Simulation summary

Ni6AuAg3InSn in P3m1 by PET-OMat-S (machine-learned potential) -> V/N 16.3 Å³ per atom
Hf3Ti3Ge2Si in P-62m, (10-10) surface, 12.1 Å film by PET-OMat-S (machine-learned potential) -> surface energy σ 2.01 J m-2
Zn2Hg3SeTe4 in C2 by PET-OMat-S+D3(BJ) (machine-learned potential) -> vt (polycrystal) 1.522 km s⁻¹, Debye temperature from elastic constants 162.0 K
ZnGa2SiAs4 in I-42m by HSE06 -> bulk modulus B 74 GPa
shcherbinaite (vanadia), Ge substituting for O (Ge_{O}) (1-fold site), 1 in every 20 substituted by HSE06 (remark: doubtful: it includes the strain energy of another functional's geometry) -> substitutional energy 2.03 eV
Ca2CdAs2 in Cmc21, neutral As-site vacancy (V_{As}) (6-fold site), 30-atom cell, μi = μi(pure element) by HSE06 (remark: doubtful: it includes the strain energy of another functional's geometry) -> E_f 2.87 eV
ZrTiTe4 in P2/m, Sc substituting for Ti (Sc_{Ti}), 1 in every 4 substituted by HSE06+D3(BJ) (remark: doubtful: it includes the strain energy of another functional's geometry) -> substitutional energy -1.21 eV
lithium gallium oxide in I-42d, (110) surface plane, 6.3 Å thin film by HISS -> CBM depth below vacuum 2.73 eV
AgCuHgGeTe4 in I-4, Sb substituting for Ge (Sb_{Ge}), 1 in every 4 substituted by LDA -> substitutional energy 0.63 eV
RhPt5In2 in Pbam, neutral Rh-on-In antisite defect (Rh_{In}), 32-atom host supercell by HISS -> DOS within ~0.4 eV of EF 0.609 states/eV per atom
wolframite-type nickel molybdate, Ti substituting for Mo (Ti_{Mo}), 1 in every 8 substituted by HSE06 (remark: not the ground state) -> theoretical gap between the highest occupied and lowest unoccupied levels 1.115 eV, total spin moment per cell 14 Bohr magnetons, highest spin moment of any atom 1.715 Bohr magnetons
CaLa5Au6 in Immm, (100) surface plane, 7.9 Å thin film by PBEsol -> surface energy σ 0.83 J m-2
Y2CoZn in P4/mmm by HSE06 -> theoretical bandgap 0.00 eV
WFeCo2 in P4/mmm, Au substituting for Fe (Au_{Fe}), 1 in every 8 substituted by PBEsol -> substitutional energy 1.42 eV
Sc2NbB6 in P6/mmm by PBEsol+DMFT -> largest local d moment surviving at long times in the paramagnet 0.017 Bohr magnetons, largest equal-time local magnetic moment of any d shell 1.673 Bohr magnetons, quasiparticle mass renormalization 1.022
LaBi2AlO6 in R3, Sc substituting for La (Sc_{La}), 1 in every 4 substituted by PBEsol -> unit-cell edge length a 5.769 angstrom, lattice parameter c 14.37 angstrom, average distance from the dopant site to its 6 nearest neighbors 2.155 angstrom, ΔV_atom/V_atom -2.672 %
VSn2S6 in R-3 by HSE06+D3(BJ) -> DOS within ~0.2 eV of EF 0.255 states/eV per atom
W3MoS5Te3 in Cm, neutral Mo-on-Te antisite defect (Mo_{Te}) (site 3 of 3), 24-atom host supercell by PBEsol+DMFT -> largest local d moment surviving at long times in the paramagnet 1.850 Bohr magnetons, largest equal-time local magnetic moment of any d shell 2.408 Bohr magnetons
Sc3PdO in Cmcm, N substituting for O (N_{O}), 1 in every 6 substituted by r²SCAN -> unit-cell edge length a 3.340 angstrom, b lattice parameter 11.62 angstrom, lattice parameter c 8.534 angstrom, average distance from the dopant site to its 6 nearest neighbors 2.237 angstrom, ΔV_atom/V_atom 0.150 %
Lu2PbCl2 in R-3m, two-dimensional structure, 1 layer thick by r²SCAN+D3(BJ) -> enthalpy of formation -1.50 eV atom⁻¹
monoclinic lanthanum tantalate, (001) surface plane, 7.6 Å thin film by PBEsol -> CBM depth below vacuum 1.72 eV
Ta2Ni2GeSi in Pmc21, (110) surface plane, 9.8 Å thin film by rev-vdW-DF2 -> DOS within ~0.2 eV of EF 0.833 states/eV per atom
RbScTe2 in R-3m by HSE06 -> theoretical Eg (direct) 2.281 eV
Ga7AlSe6S2 in P3m1, neutral Se vacancy (site 6 of 6), 48-atom cell by mBEEF -> theoretical maximum gap around the Fermi energy 1.072 eV, theoretical gap between the highest occupied and lowest unoccupied levels 1.072 eV
Ca4Ir in I41/amd, (001) surface, 6.1 Å film by vdW-DF3-opt2 (remark: doubtful: it includes the strain energy of another functional's geometry) -> surface energy σ 0.56 J m-2
Ti3VTe8 in R-3m, neutral Ti vacancy, 24-atom cell by r²SCAN+D3(BJ) -> DOS within ~0.4 eV of EF 0.460 states/eV per atom, spin polarisation in the vicinity of the Fermi level 34.64 %, total spin moment per cell 3.238 Bohr magnetons, highest spin moment of any atom 1.866 Bohr magnetons
MgCu3Ga2 in P63/mmc by r²SCAN -> unit-cell edge length a 4.157 angstrom, lattice parameter c 11.33 angstrom, D_calc 6.938 g/cm³, ⟨dNN⟩ 2.521 angstrom, smallest interatomic separation 2.439 angstrom
Mn3CuO4 in Fmmm by r²SCAN -> V/N 11.3 Å³ per atom
Mg4IrCu in P4/mmm, neutral Cu-on-Mg antisite (13-fold site), 24-atom cell, from the pure elements by AM05 (remark: doubtful: it includes the strain energy of another functional's geometry) -> E_f 0.79 eV
Sc2Rh4ZnSn in R-3m, (10-10) surface plane, 5.1 Å thin film by optPBE-vdW (remark: doubtful: it includes the strain energy of another functional's geometry) -> surface energy σ 1.79 J m-2
La5SnTe4 in I4/m by r²SCAN+SOC -> DOS within ~0.2 eV of EF 0.559 states/eV per atom
Nb2MoCo in Fm-3m, (110) surface plane, 6.6 Å thin film by r²SCAN -> total magnetic moment per atom 0.30 μ_B/atom